We ran DFT (r2SCAN) on hexagonal CuScSn in P63mc, #186 and found that its average volume per atom is 19.1 Å³ per atom.
When In4TeS3 in Pm is calculated with DFT (PBEsol), the average volume per atom is 25.3 Å³ per atom.
When triclinic Ag2AlAsS4 in P1, #1 is calculated with DFT (PBEsol), the average volume per atom is 20.9 Å³ per atom.
When Sb3O4I in P4/mmm is calculated with DFT-LDA, the average volume per atom is 17.2 Å³ per atom.